Task: estimate the r2SCAN meta-GGA result for a free-standing 1.17 nm thick (001) film of MoSi2 [I4/mmm] (9 atomic layers, both faces Si-terminated and cut 1.29 Å above the next Mo layer, with 9.7 Cl atoms/nm² adsorbed in an ordered layer on the top face) (remark: not checked against measurements; the adsorbed atoms are so close that they probably repel and overlap).
Answer: chlorine adsorption energy ΔE$_{ads}$ per adatom (referenced to ½ Cl$_2$, negative if favorable, without zero-point correction) -2.18 eV